compound; case; functional; remark; effective migration barrier over 10 Å, measured from the lowest site [eV]
La_i in a-SiN:H ([H] = 20 at.%); charge: +1, configurational average over supercells; DD-PBE0 on r2SCAN geometries; "not checked against measurements; the glass is a bond-switching model; a lower path may be missing; the guest binds to a flaw of the glass in some cells"; 5.39
extra gallium atom in amorphous hydrogenated silicon carbide (a-SiC:H) with H content of 42%; charge: 0, configurational average over supercells; PBEsol on r2SCAN geometries; "not checked against measurements; the glass is a bond-switching model; charge or spin leaves the guest in some cells"; 1.95
interstitial Li in amorphous WO3; charge: +1, configurational average over supercells; r2SCAN+rVV10 on r2SCAN geometries; "not checked against measurements; a learned potential made the glass"; 0.85
interstitial Cu impurity in a-Si:H with hydrogen concentration of 10 at.%; charge: 0, configurational average over supercells; PBEsol on r2SCAN geometries; "not checked against measurements; a learned potential made the glass; charge or spin leaves the guest in some cells; a saddle is unconfirmed"; 1.10
extra tin atom in amorphous SiOₓ where x = 1.5; charge: 0, configurational average over supercells; PBEsol on r2SCAN geometries; "not checked against measurements; the glass is a bond-switching model; charge or spin leaves the guest in some cells; an electronic state is unsure"; 1.09
interstitial Ag in amorphous SiO2; charge: +1, configurational average over supercells; r2SCAN; "this method missed its lab check; a learned potential made the glass"; 0.55
interstitial Ca in amorphous InGaZnO4; charge: +2, configurational average over supercells; PBEsol on r2SCAN geometries; "not checked against measurements; a learned potential made the glass; a lower path may be missing"; 2.74
extra Cu atom in organosilicate glass (SiCOH), CH2 bridge fraction 25%; charge: +1, configurational average over supercells; HSE06 on r2SCAN geometries; "not checked against measurements; the glass is a bond-switching model"; 0.74
single Al impurity atom in amorphous BN with sp² bonding; charge: +1, configurational average over supercells; PBEsol on r2SCAN geometries; "not checked against measurements; the glass is a bond-switching model; an electronic state is unsure; may be too low, as a lower state was found; a lower path may be missing"; 4.60
an extra Fe atom in amorphous SiO2; charge +1, mean over cells; PBEsol on r2SCAN geometries; "the same calculation in r2SCAN missed its lab check; a learned potential made the glass"; 0.69
a-SiO2 with one OH per six Si and one extra Li atom; charge: +1, configurational average over supercells; HSE06 on r2SCAN geometries; "not checked against measurements; the glass is a bond-switching model"; 0.75
interstitial Co in amorphous Si3N4; charge: 0, configurational average over supercells; r2SCAN; "not checked against measurements; a learned potential made the glass; charge or spin leaves the guest in some cells; the guest binds to a flaw of the glass in some cells; an electronic state is unsure; a lower path may be missing"; 2.69
interstitial Ru in amorphous Zn2SiO4; charge: +2, configurational average over supercells; r2SCAN+rVV10 on r2SCAN geometries; "not checked against measurements; a learned potential made the glass; a lower path may be missing"; 3.18
an extra Ca atom in amorphous Si4O5N2; charge 0, mean over cells; DD-PBE0 on r2SCAN geometries; "not checked against measurements; a learned potential made the glass; a lower path may be missing"; 2.60
interstitial Al in amorphous TeO2; charge: +3, configurational average over supercells; PBEsol on r2SCAN geometries; "not checked against measurements; a learned potential made the glass; a saddle is unconfirmed; a lower path may be missing"; 3.00
one additional Ga atom in an amorphous borosilicate network with four B atoms per 15 Si atoms; charge: +1, configurational average over supercells; HSE06 on r2SCAN geometries; "not checked against measurements; the glass is a bond-switching model; a lower path may be missing"; 0.67